First-principles data

r²SCAN run on GaSb, interstitial hydrogen (H_i), charge state -1 finished: nearest-neighbor H–Ga distance = 1.62 angstrom, H–Ga stretching force constant for the nearest Ga atom = 8.7 eV/Å², distance from H to each of its 2nd to 4th closest Ga neighbours = 2.70 angstrom, k_stretch(H–Ga) for the 2nd–4th closest Ga atoms to H = -0.2 eV/Å², d(H–Sb) for the 3 closest Sb atoms = 3.06 angstrom, harmonic hydrogen–antimony stretch constant for the 3 closest antimony atoms = 0.2 eV/Å²